DFT results

## Tl5Cl3Br2 (C2/m), (010) surface, 6.6 Å film
PBEsol results
IP: 5.48 eV

## Rb2GeBr2I2 (I4/mmm), (100) surface, 13.6 Å film
HSE06 results
IP: 5.44 eV

## LiIO3 (P63), (10-10) surface, 9.4 Å film
vdW-DF-C09 results
IP: 6.35 eV

## alpha-cristobalite SiO2, (001) surface, 12.3 Å film
r2SCAN results
IP: 8.35 eV
experiment: SiO2 (amorphous): ionisation energy 9.4 eV

## RaAgPoF (P4/nmm), (100) surface, 9.4 Å film
HSE06 results
IP: 3.94 eV

## InAl3P3As (Cm), (010) surface, 9.9 Å film
r2SCAN+D3(BJ)-ATM results
IP: 5.75 eV

## Rb2AuCuTe2 (C2/m), (010) surface, 8.1 Å film
r2SCAN results
IP: 3.06 eV

## WMoS2Se2 (P2/m), two-dimensional structure, 2 layers
HISS+SOC results
IP: 5.28 eV

## Gd2OS2 (P21/c), (010) surface, 10.4 Å film
r2SCAN results
IP: 5.83 eV

## RaPbTeO6 (P312), (11-20) surface, 5.5 Å film
PBEsol results
IP: 6.85 eV

## KScRu2O6 (Imm2), (100) surface, 5.6 Å film
PBEsol results
remark: doubtful
IP: 3.73 eV

## MgHgTe2 (P3m1), (11-20) surface, 4.6 Å film
TM results
IP: 5.63 eV

## GaAl3P2Sb2 (Cm), (010) surface, 6.2 Å film
r2SCAN results
IP: 5.46 eV

## Zn2NBr (Pna21), (100) surface, 6.2 Å film
HSE06 results
IP: 6.30 eV

## gamma-PdCl2 (P21/c), sheet, 1 layer
rev-vdW-DF2 results
IP: 6.48 eV

## RbC (Pnma), (010) surface, 7.0 Å film
PBEsol results
IP: 3.07 eV

## Ge2SeTe (Pmc21), two-dimensional structure, 1 layer
MS2 results
IP: 4.41 eV

## Al2GeSe (I-42d), (110) surface, 8.1 Å film
SOGGA results
IP: 4.91 eV

## pyrite-type PbO2 (Pa-3), (110) surface, 3.8 Å film
PBEsol results
IP: 7.32 eV

## MgAl2Se4, two-dimensional structure
HISS results
IP: 5.82 eV

## GaBAs2 (P3m1), (11-20) surface, 3.7 Å film
PBEsol results
IP: 5.40 eV

## MgCuInTe3 (Cm), (010) surface, 8.9 Å film
PBEsol results
IP: 4.98 eV

## GeO (Pmn21), sheet, 4 layers
rVV10 results
IP: 5.06 eV

## Cd2HgS3 (Cmc21), (010) surface, 7.2 Å film
r2SCAN results
IP: 6.07 eV

## WMoO6 (Pm), two-dimensional structure, 2 layers
r2SCAN+rVV10 results
remark: doubtful
IP: 9.19 eV

## CaPb2Te3, (010)-oriented film, about 10 Å thick, with Ba for the outermost Ca
r2SCAN results
IP: 4.15 eV

## KNaC2 (Pnma), (010) surface, 13.6 Å film
PBEsol results
IP: 4.62 eV

## SrGaP (Pnma), (110) surface, 7.7 Å film
HISS+SOC results
IP: 3.26 eV

## AgIn2SbTe2 (Cmc21), (100) surface, 13.7 Å film
r2SCAN results
IP: 4.58 eV

## HfSn4SSe9, two-dimensional structure
mBEEF results
remark: doubtful
IP: 6.41 eV

## MgHgS2 (R-3m), (11-20) surface, 5.9 Å film
PBEsol results
IP: 5.53 eV

## BiBO3 (P21/c), (001) surface, 7.9 Å film
PBEsol+D3(BJ) results
IP: 5.83 eV